Calculated properties

## single Ru adatom on the Co_0.75Zn_0.25 top layer of Co(0001)
RPBE results
remark: the added element's arrangement is assumed
minimum adatom–Co distance at the TS of the lowest-barrier hop: 2.24 angstrom
vertical distance above the clean surface's outermost atom at the saddle of the minimum-barrier hop: 1.48 angstrom
Bader charge at the saddle point of the lowest-barrier hop: -0.13 e
absolute Hirshfeld spin moment of the adatom at the saddle point of the easiest hop: 2.07 μB